Cu8H (P-3m1); r²SCAN+rVV10; formation energy: 0.0 eV/atom
scheelite-type BaWO4 (I41/a); r²SCAN+U; formation energy: -2.8 eV/atom; vs measured: formation enthalpy = -1703 kJ/mol (298 K)
Sc3Fe (Cmcm); r²SCAN; formation energy: 0.0 eV/atom
ordered Ga1.5Al0.5O3 (R3); r²SCAN; formation energy: -2.4 eV/atom
ThZnSbN (P4/nmm); r²SCAN; formation energy: -1.2 eV/atom
CaYPS (R3m); r²SCAN+rVV10; formation energy: -2.1 eV/atom
Pd3Pb2S2 (Pmmn); r²SCAN; formation energy: -0.5 eV/atom
Ca3ErO4 (Pm-3m); r²SCAN; formation energy: -3.2 eV/atom